First-principles data

Within transition-state theory on r2SCAN+rVV10, the reaction [C4H9S]* + HfCl4 → Cl* + [C4H9S]HfCl3* at a full inhibitor layer of butanethiol (bound by BuSH → C4H9S* + ½ H2; 5.3 per nm²), less one molecule per cell, on W(110), with half a layer of O in threefold hollows (2×1) (1.70 nm² cell, gas at 10 Pa) (remark: not checked against measurements; from a constrained structure, not a true saddle; the product can fall back, so it assumes a further step that takes 1 s; the reference layer relaxed to a lower form; the top may be a constrained point on the way into the layer; with estimated vibrations) is found to have a log10 of the net rate per site in s⁻¹, ignoring competing reactions (150 °C) of -7.9, a log10 of the net rate per site in s⁻¹, ignoring competing reactions (250 °C) of -6.4 and a log10 of the net rate per site in s⁻¹, ignoring competing reactions (350 °C) of -6.2.

The reaction RuH(PhEt)* + H2 → RuH(H2)* + PhEt on Si(100)-(2×1), with one H on each dimer atom, carrying the product of Ru(PhEt)(Et-chd) → Ru(PhEt)* + Et-chd (10 Pa gas pressure, 1.18 nm² cell) was studied in transition-state theory on rev-vdW-DF2//r2SCAN+rVV10 (remark: not checked against measurements; a lower path may exist; the adsorbed product is no minimum; the precursor's own reaction is doubtful; the products lie above the transition state), where its log10 of the net rate per site in s⁻¹, ignoring competing reactions (150 °C) equals -12.4, its log10 of the net rate per site in s⁻¹, ignoring competing reactions (250 °C) equals -8.5, its log10 of the net rate per site in s⁻¹, ignoring competing reactions (350 °C) equals -6.0 and its log10 of the net rate per site in s⁻¹, ignoring competing reactions (450 °C) equals -4.4.

Within transition-state theory on optB88-vdW//r2SCAN+rVV10, the reaction Ru(tmm)(CO)3 → C7H5O3Ru* + H* (by C-H scission; Ru(tmm)(CO)3 = tricarbonyl(trimethylenemethane)ruthenium) at a full inhibitor layer of butanal (bound by butanal → C4H7O* + ½ H2; 6.1 per nm²) on pristine Co(0001) (10 Pa gas pressure, 1.47 nm² cell) (remark: not checked against measurements; a structure isn't fully relaxed; from a constrained structure, not a true saddle; the final products' energy is unknown; the inhibitors move aside, over an unknown barrier; with estimated vibrations) is found to have a log10 of the net rate per site in s⁻¹, ignoring competing reactions (150 °C) of -50.9, a log10 of the net rate per site in s⁻¹, ignoring competing reactions (250 °C) of -41.5 and a log10 of the net rate per site in s⁻¹, ignoring competing reactions (350 °C) of -35.0.

The reaction O-H* + MoO2Cl2 → O-MoO2Cl* + HCl on GaN(0001) with 3/4 ML OH and 1/4 ML H2O on the top-layer Ga atoms (10 Pa gas pressure, 1.05 nm² cell) was studied in transition-state theory on ωB97M-V//r2SCAN+rVV10 (remark: r2SCAN+rVV10 missed its lab check on sticking probabilities; a lower path may exist; includes a rearrangement of the surface; other bonds change too; the polar slab has an unscreened field; the slab has a lower form), where its log10 of the net rate per site in s⁻¹, ignoring competing reactions (150 °C) equals -0.7, its log10 of the net rate per site in s⁻¹, ignoring competing reactions (250 °C) equals 0.0, its log10 of the net rate per site in s⁻¹, ignoring competing reactions (350 °C) equals -0.5 and its log10 of the net rate per site in s⁻¹, ignoring competing reactions (450 °C) equals -0.8.